Computed values

- CuHgInTe3 (space group C2221), carriers: holes: HSE06 with spin-orbit coupling where it matters, at 300 K m*_DOS,h (HSE06) 0.37 m_0